Q: What does revPBE give for TaIr3 (Pm-3m) (on the lattice of ZrIr3)?
A: The K_0 is 256 GPa.

Task: estimate the PBE+D3(BJ) result for Al2B2Sb3P (P-6m2) (remark: without LO-TO splitting).
Answer: highest Γ-point phonon frequency 936 cm^-1